{"formula": "wurtzite zinc oxide", "case": "N_{O}-N_{O} complex, charge +1, spin 1/2, about C1 symmetry, nucleus: Zn with 3 O at 1.91 to 1.93 Å and 1 N at 2.10 Å, 2.1 Å from the atom with the most spin", "xc": "DD-PBE0 on HSE06 geometries", "remark": "this charge is never the stable one; the isotropic part lacks core polarization", "isotropic ⁶⁷Zn hyperfine coupling a [MHz]": 19.0, "axial ⁶⁷Zn hyperfine coupling b (A∥ = a + 2b) [MHz]": 3.07}